Computed values

DFT-PBEsol run on rhombohedral BiIn2Se (R-3m) finished: mass per unit volume = 7.931 g/cm³, avg. NN distance r_NN = 2.970 Å, length of lattice vector a = 4.173 Å, unit-cell edge length c = 21.56 Å, average distance from the Se site to its 6 nearest neighbors = 2.933 Å
SG4 run on monoclinic TaLi2NaSSe3 (Cm) (remark: doubtful) finished: hole conductivity effective mass (directional harmonic mean) = 2.358 m0
PBE0 run on rhombohedral AuSiAs (R3m) finished: theoretical band gap E_g = 1.9 eV
DFT (LDA) run on rhombohedral SrGeTe2 (R-3m) finished: theoretical lowest direct band-gap energy E_dir = 1.590 eV
DFT-r2SCAN run on rhombohedral Ga7P3N3Sb (R3m) finished: ΔH_f = -0.2 eV atom⁻¹
DFT-HSE06 run on tetragonal CdAgAu2 (P4/mmm) finished: theoretical band gap E_g = 0.0 eV
PET-OMat-S (machine-learned potential) run on monoclinic IrMo3 (P2/m) finished: ΔH_f = 0.0 eV atom⁻¹
GFN1-xTB (tight binding) run on cubic Pd7Ti (Fm-3m), under biaxial strain of +3% in the (001) plane (remark: without LO-TO splitting) finished: highest optical phonon frequency at Γ = 205 cm-1